- AlN(10-10) slab with each top Al terminated by a single NH2 and each top N by a single H, surface N atom (bonded to H and Al, and to Sn of the adsorbate; accepting an H bond from N; level with the adsorbate-free surface's top heavy atom) beside the adsorbed product of the step N-H* + Sn(NMe2)4 → N-Sn(NMe2)3* + HNMe2, θ = 1.08 nm⁻²: r2SCAN+rVV10 (remark: the product may have lower forms) nitrogen–hydrogen bond length 1.02 angstrom, nitrogen–aluminum bond length 1.81 angstrom, d(N–Sn_ads) 2.06 angstrom, H···A distance as acceptor A in N–H···A 2.29 angstrom